Computed values

## orthorhombic BaSrCa₂Cu₂N₂ (Amm2)
CAM-B3LYP results
energy of mixing from SrCaCuN and BaCaCuN in the Cmcm structure: 2.191 meV/atom